Simulation summary

1. Sr3Ag2Ga4 in C2/m: r2SCAN meta-GGA resistivity times mean free path along worst axis 37.2 ×10⁻¹⁶ Ω m²
2. CuIn4SnS8 in R3m: r2SCAN meta-GGA resistivity times mean free path along worst axis 74.6 ×10⁻¹⁶ Ω m²
3. Ca5Ir2Bi in I4/mcm: r2SCAN meta-GGA resistivity times mean free path along worst axis 55.1 ×10⁻¹⁶ Ω m²
4. Y3IrZn3 in C2/m: r2SCAN meta-GGA resistivity times mean free path along worst axis 36.6 ×10⁻¹⁶ Ω m²
5. Ti6RuZn5 in Cmmm: r2SCAN meta-GGA resistivity times mean free path along worst axis 106 ×10⁻¹⁶ Ω m²
6. Cr4GeAsN2 in P-6m2: r2SCAN meta-GGA resistivity times mean free path along worst axis 288 ×10⁻¹⁶ Ω m²
7. Sr3Au9Sn2 in Immm: r2SCAN meta-GGA resistivity times mean free path along worst axis 25.3 ×10⁻¹⁶ Ω m²
8. Mg12InGa3 in P4/mmm: r2SCAN meta-GGA resistivity times mean free path along worst axis 11.0 ×10⁻¹⁶ Ω m²
9. Ba2Au3Sn in Imm2: r2SCAN meta-GGA resistivity times mean free path along worst axis 42.7 ×10⁻¹⁶ Ω m²
10. Sc2HfGa9 in P4/mmm: r2SCAN meta-GGA resistivity times mean free path along worst axis 12.5 ×10⁻¹⁶ Ω m²
11. Sc6Cu5Ga in Cmmm: r2SCAN meta-GGA resistivity times mean free path along worst axis 14.9 ×10⁻¹⁶ Ω m²
12. EuAu5Ga in I-4m2: r2SCAN meta-GGA resistivity times mean free path along worst axis 20.4 ×10⁻¹⁶ Ω m², spin polarisation of current -21 %